DFT results

Calculations on B substituting for Ga next to Fe substituting for Ga in wurtzite GaN (P6₃mc) (charge +1, spin 3, about C1 symmetry, nucleus: Ga with 4 N at 1.93 to 1.95 Å, 5.5 Å from the atom with the most spin) with r2SCAN on HSE06 geometries (remark: a state with opposed spins is lower; not HSE06's ground state; the isotropic part lacks core polarization; in a test radical the isotropic part was over 25% off the all-electron value) yield a gallium-69 contact hyperfine constant of -16.7 MHz and a Ga-69 dipolar hyperfine constant A_dip (A∥ = A_iso + 2A_dip) of -0.13 MHz.
Calculations on Mg substituting for Ga next to the P vacancy in zinc blende GaP (charge -1, spin 1/2, about Cs symmetry, nucleus: Ga with 4 P at 2.36 to 2.37 Å, 3.98 Å from the atom with the most spin) with r2SCAN on HSE06 geometries (remark: the isotropic part lacks core polarization; in a test radical the isotropic part was over 25% off the all-electron value) yield a gallium-69 contact hyperfine constant of 82.2 MHz and a Ga-69 dipolar hyperfine constant A_dip (A∥ = A_iso + 2A_dip) of 4.01 MHz.